- KMgAsSe3 [#11]: r2SCAN+rVV10 electron band mass 0.31 m_e
- C6H8AuN3 [#12]: r2SCAN+rVV10 electron band mass 0.41 m_e
- LiTl2CrCl6 [#164]: r2SCAN+U+rVV10 electron band mass 3.60 m_e
- KSr(BH4)3 [#33]: r²SCAN electron band mass 1.90 m_e
- KSrSb [#129]: r2SCAN+rVV10 electron band mass 0.33 m_e
- Ca2Fe2O5 [#69]: r2SCAN+U electron band mass 4.60 m_e
- In2HfF6 [#164]: r²SCAN electron band mass 0.66 m_e
- Ho3Si3O10F [#14]: r²SCAN electron band mass 0.51 m_e
- La2TiS5 [#62]: r²SCAN electron band mass 5.60 m_e
- C7H5AgN4 [#14]: r2SCAN+rVV10 electron band mass 2.10 m_e
- C10H8N4 [#2]: r2SCAN+rVV10 electron band mass 5.80 m_e
- RbAlH2 [Pnma]: r²SCAN electron band mass 0.28 m_e